DFT results

crystal; symmetry; case; functional; result
orthorhombic GdLu2H3O3; Imm2; -; r2SCAN; "modulus of rigidity 81 GPa; E 203 GPa"
monoclinic Eu4Hf13N21; C2/m; -; r2SCAN; mean atomic volume 13 Å³/atom
(011)-oriented orthorhombic Y3RuO7 surface; C222_1; -; r2SCAN; surface formation energy 1.1 J/m^2
hexagonal Ni2CuGe3; P6_3/mcm; -; HSE06; enthalpy of formation -0.1 eV per atom
monoclinic La4Cu3WO12; P2_1/c; -; r²SCAN+U; bulk modulus B0 122 GPa
insizwaite (PtBi2); -; without spin polarization; r²SCAN+rVV10; "modulus of rigidity 34.4 GPa; E 92.2 GPa"
(100)-oriented monoclinic Pd5Tl3 surface; C2/c; -; r2SCAN; work function Φ 4.2 eV
orthorhombic Fe2RhBO6; Pna2_1; -; r²SCAN+U; "OH* binding free energy ΔG_OH 0.39 eV; overpotential for water oxidation to O₂ 0.29 V; ΔG_O* − ΔG_OH* 1.52 eV"
monoclinic K4Ga2O3(O2)2; C2; -; derived from HSE06, and from the study of self-trapping (r²SCAN, with the carrier's self-interaction removed), with any spin-orbit correction; calculated bandgap with any SOC correction, minus the depth of the hole polaron level 1.17 eV
hexagonal Y2ZnSe4; P6_3mc; -; r²SCAN+rVV10; mean atomic volume 27 Å³/atom
Ni3Ir2Cu2Pb; P4/nmm; -; r2SCAN; enthalpy of formation 0.1 eV per atom
rhombohedral GaSn2TaO6; R3; -; a fit to the RPA's screening (on r²SCAN's bands); range-separation parameter μ 1.25 Å⁻¹